Simulation summary

monoclinic HfO2, W–La defect pair (W_Hf–La_Hf), charge +2, spin 1/2, about C1 symmetry, nucleus: O with 2 Hf at 2.04 to 2.08 Å, 1 O at 2.09 Å and 1 La at 2.36 Å, 2.09 Å from the atom with the most spin
functional: PBEsol on HSE06 geometries
isotropic ¹⁷O HFCC: -38.5 MHz
axial component of the ¹⁷O hyperfine tensor, (A∥ − A_iso)/2: -63.4 MHz
¹⁷O nuclear quadrupole coupling e²Qq/h: -5.74 MHz
site spin magnetisation (Voronoi-cell integration): 0.393 electrons

(0001)-oriented β-Si3N4 with surface concentrations of 6.0 × 10¹⁴ OH/cm² and 6.0 × 10¹⁴ NH/cm², Cl atom (bonded to Ta; accepting 2 H bonds from O; one of 5 alike) of intact adsorbed TaCl5, at a coverage of 0.67/nm²
functional: HSE06 ΔSCF on r²SCAN+rVV10 geometries
remark: its lab check passed, but had no case like this; the surface is metastable, as it has a lower form; a bond of the surface opens
Cl 2p3/2 binding energy (referenced to the vacuum level of the adsorbate-free surface, calibrated to one measured line): 204.17 eV

aqueous speciation reaction [MoO(OH)3(H2O)] + C3H4O4 = [MoO(C3H2O4)(OH)(H2O)2] + H2O, ligand, in any protonation state: malonate
functional: PBE0-D3(BJ)/SMD//B3LYP-D4 with 12 explicit outer waters
remark: not checked against measurements, and ωB97M-V/SMD's mean absolute error on binding constants is 2.5 log units
base-10 logarithm of the equilibrium constant at 25 °C: 4.9

reaction 11/2 Al(N(CH3)2)3(g) + Ni(CH2CHCH2)Cp(g) → NiAl3(s) + 5/2 AlCp(g) + 12 CH3NCH2(g) + 9/2 HCN(g) + 16 H2(g)
functional: optB88-vdW//rev-vdW-DF2
remark: this method missed its lab check, putting depositions too far uphill
electronic energy change of the reaction, ΔE: 30.01 eV
free energy change of the reaction at 200 °C, 1 bar of each gas: 6.00 eV
free energy change of the reaction at 300 °C, 1 bar of each gas: 1.95 eV
free energy change of the reaction at 400 °C, 1 bar of each gas: -2.13 eV

the aqueous cleavage of the Si-Si bond of Si(OH)2-Si on an edge of a ten-atom cage cut from silicon and capped with H, as on a (100) face (a cluster model of silicon) by HF2⁻ with NH4⁺, 3 further explicit waters, etchant at 1 mol/L, its parts already together, associative path
functional: r²SCAN-D4/SMD//B3LYP-D4
remark: this method missed its lab check
complexation free energy at 25 °C (reactant complex minus separated reactants): 5.2 kJ/mol
relative Gibbs energy of TS1 (Si-F formation, 25 °C, separated reactants taken as zero): 48.4 kJ/mol
Gibbs free energy of the first intermediate (adduct) relative to the separated reactants at 25 °C: 40.2 kJ/mol
Gibbs free energy of TS2 (Si–Si bond cleavage) relative to the separated reactants at 25 °C: 39.1 kJ/mol
ΔG of the second intermediate vs. separated reactants (bond broken, new group bound to the center, 25 °C): 19.7 kJ/mol
free energy at 25 °C of the third activated complex (3 hydrogen transfers) with the separated reactants taken as zero: 18.3 kJ/mol

corundum (Al2O3), Te replacing O (Te_O), total magnetic moment 0 μB for q = +6 and 1 μB for q = +5
functional: HSE
remark: it has rearranged away from the named sites; the same atoms are lower as another defect; an unsure charge correction
(+6/+5) CTL above the VBM: 1.39 eV
(+6/+5) CTL below the CBM: 6.72 eV

Pt (Fm-3m), (7 -1 1) surface, unreconstructed, vicinal to (100)
functional: r²SCAN+rVV10 on rescaled PBEsol geometries
remark: not checked against measurements
electron work function: 5.73 eV

4H-SiC, Pt replacing Si (Pt_Si), 4H polytype, charge +1, spin 1/2, on the hexagonal site of Si, about Cs symmetry, nucleus: Pt with 4 C at 2.01 to 2.07 Å, part of the defect and with the most spin
functional: PBEsol on HSE06 geometries
remark: transition-metal guests' couplings missed their lab check; the orbital term is left out, and may be large
¹⁹⁵Pt dipolar hyperfine constant A_dip (A_∥ = A_iso + 2A_dip): 279 MHz

bilayer of a-Hf0.5Zr0.5O2 on top of a-SiO2, O atom (bonded to 2 Hf at 2.05 to 2.21 Å and 2 Zr at 2.14 to 2.83 Å; 4.9 Å from the defect's centre; 2.8 Å into the amorphous Hf0.5Zr0.5O2 from the interface) at an O vacancy (charge +2; 5.6 Å into the amorphous Hf0.5Zr0.5O2 from the interface) in a stack
functional: HSE06 ΔSCF
remark: atoms' shifts narrowly missed their lab check; one small model of the interface; includes a wider rearrangement of the stack
ΔE_B(O 1s) relative to the same atom in the defect-free system: 0.27 eV

HCl dissociation (HCl* → Cl* + H*) on NiSi2(111), Si terminated, at a Cl precoverage of 9.5 per nm², lateral cell area: 1.15 nm²
functional: rev-vdW-DF2
remark: not checked against measurements; the surface itself rearranges
reaction energy with each species adsorbed separately: -0.12 eV

a single Pt adatom at a B step (with a triangular microfacet) of Ti(0001)
functional: transition-state theory on RPBE with PBEsol's prefactor
remark: the same calculation in r2SCAN+rVV10 missed its lab check on barriers
ledge-diffusion hop rate per path along the step bottom at 25 °C: 3e+09 s⁻¹
ledge-diffusion hop rate per path along the step bottom at 100 °C: 1.1e+10 s⁻¹
ledge-diffusion hop rate per path along the step bottom at 250 °C: 4.4e+10 s⁻¹

OH-terminated amorphous InGaZnO4 (6.9 OH nm⁻²), band of the rock of CH3 bonded to C (the highest in wavenumber of 3 such; one mode per cell) at the reacting site after the step O-AlMe(OiPr)* + H2O → O-Al(OH)(OiPr)* + CH4 (earlier: AlMe2(OiPr) monomer binds at O-H and loses Me as CH4), A_cell = 1.2 nm²
functional: GGA-PBEsol
remark: not checked against measurements; one small patch, and a learned potential made the glass; the product may have lower forms; rough, from few k-points
infrared intensity per cell, sum of the two in-plane polarizations: 22 km/mol

LiNbO3 (R3c), LiNbO3-type structure, in biaxial tension in (11-20), equal strains in the plane, free along its normal
functional: r²SCAN
biaxial modulus in the linear elastic regime: 255 GPa

gas-phase protolysis Cu(hfac)(cod) + HI → Cu(cod)I + Hhfac, Hhfac: hexafluoroacetylacetone (enol), cod: 1,5-cyclooctadiene, hfac: hexafluoroacetylacetonate
functional: PBE0-D3(BJ)//ωB97X-D3(BJ)
remark: the same calculation in ωB97M-V missed its lab check on activation energies
ΔH‡(298 K) relative to separated reactants on the singlet surface: 4.5 kJ/mol

Si2CN4 (Aea2), Mo on Si's site
functional: DD-RSH-CAM
remark: less sure for a partly filled d or f shell; the carriers may be the host's own; a charge may not be stable
(-1/-2) CTL above the VBM: 6.11 eV
(-1/-2) CTL below the CBM: 1.35 eV
(-2/-4) CTL above the VBM: 7.14 eV
(-2/-4) CTL below the CBM: 0.31 eV

the reaction cyclo[C(CF3)CHC(CF3)OSiO]* → SiOC(CF3)(CHC(CF3)(O))* on Cu(111)
functional: harmonic transition-state theory on r²SCAN+rVV10//rev-vdW-DF2
remark: the same calculation in rev-vdW-DF2 missed its lab check on barriers; only an estimate, as no saddle converged
log10 of the forward rate constant in s⁻¹ at 200 °C: 4.0
log10 of the forward rate constant in s⁻¹ at 300 °C: 5.5
log10 of the forward rate constant in s⁻¹ at 400 °C: 6.6
log₁₀ of the backward rate constant k_b (s⁻¹) at 300 °C: 12.1

near-interface O vacancy in HfO2/GaAs(110), 2.0 Å into amorphous HfO2 from interface 1, the upper GaAs(110) face against HfO2, site bonded to 3 Hf
functional: HSE
remark: one site in one model; this method missed its lab check
Hubbard U of the defect level, U_eff, with q = 0 as the middle charge state: 1.00 eV
Hubbard U of the defect level, U_eff, with q = -1 as the middle charge state: -0.68 eV

clean NiAl(110), O atom (bonded to H and C, and to Al of the surface) of intact adsorbed phenol, at a coverage of 1.08/nm²
functional: PBEsol ΔSCF on r²SCAN+rVV10 geometries
remark: its lab check passed, but had no case like this
O 1s binding energy (referenced to the Fermi level, calibrated to one measured line): 533.83 eV

tetragonal SrTiO3(001) surface with TiO2 termination, bare to begin with, plus 7.4 adsorbed HF per nm², removal of one surface atom as TiF4(g), A = 1.21 nm² per surface cell
functional: RPBE//r²SCAN+rVV10
remark: not checked against measurements; a rebuilt layer, which a real surface needn't reach; an upper bound
lowest removal energy found among the sites, with any ligands supplied by the surface: 2.87 eV

Σ9 (221)[1-10] symmetric tilt grain boundary in fcc Ag, bicrystal model of 80 sites under tension normal to the boundary plane, in-plane strain held at zero, 0 K, min. width 5.8 Å, boundary-to-boundary distance 14 Å, 450 eV basis cutoff
functional: r²SCAN
remark: a rearranged structure's, as it gave way in part first, so it may depend much on the loading steps
σ̄_lat at peak normal stress, tension positive: 8.9 GPa
boundary-plane shear stress at maximum normal stress: 0.0 GPa

a-InZnO (In:Zn = 5:1), O atom (neighbours In at 2.11 Å (which has 5 O), In at 2.12 Å (6 O), In at 2.13 Å (4 O); 2.41 Å from the defect) at an O vacancy (charge +2; the missing O was bonded to 4 In; nearest metals In at 2.4 Å, In at 2.4 Å, In at 2.6 Å, In at 2.7 Å and In at 3.6 Å)
functional: HSE06 ΔSCF on r²SCAN geometries
remark: not checked against measurements; a learned potential made the glass; without the cell's charged background, about 0.2 eV higher per unit of positive charge
ΔBE(O 1s) relative to the O mean in the defect-free film: 0.33 eV

Ti3AlC(001)/monoclinic HfO2(001)/Ti3AlC(001), Ti atom (bonded to 3 O at 2.17 to 2.39 Å, 2 Al at 2.59 to 3.01 Å and 1 Ti at 3.33 Å; 3.2 Å from the defect's centre; 1.0 Å outside the electrode's outer plane) at F on C's site (2.1 Å into the electrode from the electrode's outer plane) in a stack
functional: LAK ΔSCF on r²SCAN geometries
remark: atoms' shifts narrowly missed their lab check; one small model of the interface; includes a wider rearrangement of the stack; the stack's own moments are left out
ΔE_B(Ti 2p) relative to the same atom in the defect-free system: 0.00 eV

HfI4 + GeH3 → HfI3 + GeH3I TS (abstraction, gas phase), doublet-state reaction
functional: ωB97X-D3(BJ)
breaking Hf–I bond length: 2.89 Å
MBO of the breaking Hf–I bond: 0.54
Ge···I separation in the nascent bond: 2.53 Å
Ge–I Mayer bond order (forming bond): 0.88

Ru (P63/mmc), in tension along [2-1-13], other stresses relaxed
functional: r²SCAN
remark: past the first instability in r2SCAN
lowest phonon frequency at 7.5% tensile strain (small-supercell wavevectors, translational modes excluded, negative if imaginary): -3.58 THz
lowest phonon frequency at 10% tensile strain (small-supercell wavevectors, translational modes excluded, negative if imaginary): -4.63 THz

monoclinic Ga2O3, vacancy–In defect pair (V_Ga–In_Ga), charge -2, spin 1/2, on the Ga site with 4 O at a mean 1.84 Å and the Ga site with 6 O at a mean 2.00 Å, about Cs symmetry, nucleus: Ga with 6 O at 1.87 to 2.19 Å, part of the defect, 6.53 Å from the atom with the most spin
functional: DD-PBE0 on HSE06 geometries
remark: the isotropic part lacks core polarization
gallium-69 contact hyperfine constant: -0.57 MHz
b(⁶⁹Ga) (axial hf term, A∥ = a + 2b): 0.07 MHz

SiH3CH3 adsorbed on the Br-precovered Si-terminated C54-TiSi2(111) surface (8.8 Br/nm²), lateral cell area: 1.36 nm²
functional: r²SCAN+rVV10//rev-vdW-DF2
remark: the same calculation in rev-vdW-DF2 missed its lab check on clean surfaces; the surface itself rearranges; an adsorbed state may be short-lived; the layer has a lower arrangement that the search missed; the search may have missed a lower arrangement of the layer; may include a further rebuilding of the surface; the layer is metastable
adsorbate binding energy (negative = attractive): -0.27 eV

α-GeTe (R3m), N in an interstitial position (N_i), dopant-favourable growth limit, μ_N − μ_N(elemental) = -1.03 eV
functional: r²SCAN+rVV10 with HSE06 band edges
remark: a lower state may be missing; the defect may not keep this charge in a larger cell; not checked against measurements
E_f(q = -4, E_F = E_VBM): 4.85 eV
E_f(q = -5, E_F = E_VBM): 5.66 eV

adsorbed Ti(N(CH3)2)2Cl2 fragment on Si/Ti-terminated Ti5Si3(0001)
functional: rev-vdW-DF2
ZPE change on adsorption: 0.06 eV
q_ads (Bader): -0.78 e
work-function difference between the surface with and without the adsorbate, one adsorbate per 1.44 nm²: 0.08 eV
highest-frequency harmonic mode of the adsorbate: 3018 cm⁻¹

ordered Mg0.5Zn0.5Se (P-4m2), Pt replacing Mg (Pt_Mg), chemically ordered alloy
functional: DD-RSH-CAM
remark: spin-orbit coupling matters here, and is left out; less sure for a partly filled d or f shell; a charge may not be stable
(+2/+1) CTL above the VBM: 0.02 eV
(+2/+1) CTL below the CBM: 3.73 eV

gas-phase dissociative ionization e⁻ + Rh(CO)(PMe3) → Rh(PMe3) + CO⁺ + 2 e⁻
functional: CCSD(T)//ωB97X-D3(BJ)
remark: not checked against measurements
thermochemical reaction threshold ΔE(0 K): 15.78 eV

Hf0.5Zr0.5O2/SiO2 on Si(001), Si atom (bonded to 3 O at 1.62 to 1.67 Å and 1 Si at 2.42 Å; 1.3 Å from the defect's centre; 1.1 Å into the amorphous SiO2 from the SiO2/Hf0.5Zr0.5O2 interface nearest the channel's lower face) at an O vacancy (charge 0; 2.3 Å into the amorphous SiO2 from the SiO2/Hf0.5Zr0.5O2 interface nearest the channel's lower face) in a stack
functional: r²SCAN ΔSCF on HSE06 geometries
remark: atoms' shifts narrowly missed their lab check; one small model of the interface; includes a wider rearrangement of the stack; the frozen core made Si's shifts 12% too large in test molecules
ΔE_B(Si 2p) relative to the same atom in the defect-free system: -1.13 eV

clean InSb(110), neutral C atom on Sb's site, 1.80 nm² cell
functional: HSE06-D3(BJ)//r²SCAN+rVV10
remark: r2SCAN+rVV10 missed its lab check; its electronic state is in doubt
total-energy difference E_surface layer − E_6th layer: -0.09 eV
E_seg (layer 6 → layer 2), negative if favorable: -0.19 eV
E(layer 3) − E(layer 6): 0.08 eV
segregation energy from layer 6 to layer 4, negative if favorable: -0.05 eV